Y2CaF8 (Cm); r2SCAN; electron effective mass for density of states calculations 1.1 m_e; conduction-band effective DOS at room temperature 2.8e+19 cm⁻³; splitting between the lowest and second-lowest conduction bands 0.71 eV; valence-band hole effective mass 6.7 m_e; hole DOS effective mass 10 m_e; effective density of states in the valence band at room temperature 8.2e+20 cm⁻³